Simulation summary

1. beta-beryllia: PBE (remark: doubtful: it includes the strain energy of another functional's geometry) energy relative to the wurtzite structure 11.14 meV/atom
2. B3 zinc(II) oxide: rigid-ion Morse (force field) energy relative to the wurtzite structure 20.66 meV/atom
3. rock-salt cadmium(II) sulfide (Fm-3m, no. 225): r²SCAN energy relative to the wurtzite structure 82.21 meV/atom